Task: estimate the r²SCAN result for a trivalent carbon defect bonded to three silicon atoms near the interface of SiO2 on the polar faces of 4H-SiC (0.8 Å into the 4H-SiC from interface 2, the C face, (000-1), of 4H-SiC against SiO2, total charge +1, reaction: among the atoms of C-H + H in a bond of the channel, a step that breaks C-H and Si-H and forms C-H and C-Si) (remark: one path at one site in one model; a more direct path may be much lower; the reactants have a lower arrangement; the same calculation in HSE06 missed its lab check).
Answer: barrier for the forward reaction 0.65 eV

Task: estimate the HSE06 result for a regular near-interface Si–Si bond in SiO2/Si(001) model 3 (1.6 Å into the Si from interface 1, total charge 0, reaction: Si-Si + HF → Si-F + H-Si) (remark: one path at one site in one model; an end point may not be fully relaxed; not checked against measurements).
Answer: barrier for the forward reaction 1.90 eV, energy of the transition state relative to the final state 2.04 eV and ΔE_rxn -0.14 eV

Task: estimate the r2SCAN+rVV10 result for a Si DB (SiO2≡Si•) near the SiO2/strained Si0.75Ge0.25(110) interface (Si0.75Ge0.25 lattice-matched to Si) (1.4 Å into the amorphous SiO2 from interface 1, total charge 0, reaction: Si-H + H2O → Si-OH + H2) (remark: one path at one site in one model; not checked against measurements).
Answer: barrier for the forward reaction 1.65 eV

Task: estimate the HISS result for normal Si-O bond near the interface of a-SiO2 on a-InGaZnO4 (0.1 Å into the amorphous InGaZnO4 from interface 2, total charge 0, reaction: Si-O + H2O → Si-OH + H-O) (remark: one path at one site in one model; not checked against measurements).
Answer: barrier for the forward reaction 1.61 eV

Task: estimate the r²SCAN result for near-interface V_O in a HfO2/SiO2/Si(110) heterostructure (0.5 Å into the amorphous SiO2 from interface 1, the upper (110) face of Si against SiO2, total charge 0, reaction: Si-Si + H2 → Si-H + H-Si) (remark: one path at one site in one model; not checked against measurements).
Answer: barrier for the forward reaction 1.18 eV, energy of the transition state relative to the final state 1.91 eV and ΔE_rxn -0.73 eV

Q: What does r2SCAN+rVV10 give for an N dangling bond (backed by two Si) near the interface of Si3N4 on the polar faces of GaN (2.4 Å into the amorphous Si3N4 from interface 2, the N face, (000-1), of GaN against Si3N4, total charge 0, reaction: N-H + H′2 → N-H′ + HH′) (remark: one path at one site in one model; an end point may not be fully relaxed; more than one step, with one saddle converged; the path dips below its start; not checked against measurements)?
A: The barrier for the forward reaction is 1.16 eV.

Task: estimate the HISS result for O-vacancy defect near the interface of an amorphous ZrO2 film on amorphous Al2O3 (1.9 Å into the amorphous Al2O3 from interface 1, total charge +1, reaction: H in the O vacancy → the vacancy + H on a nearby anion) (remark: one path at one site in one model; the reactants have a lower arrangement; not checked against measurements).
Answer: barrier for the forward reaction 2.40 eV

Task: estimate the r2SCAN+rVV10 result for normal In-O bond near the interface of a-Al2O3 on a-InGaZn4O7 (2.0 Å into the amorphous InGaZn4O7 from interface 2, total charge 0, reaction: In-O + H2 → In-H + H-O) (remark: one path at one site in one model; not checked against measurements).
Answer: barrier for the forward reaction 0.81 eV, energy of the transition state relative to the final state 0.48 eV and ΔE_rxn 0.33 eV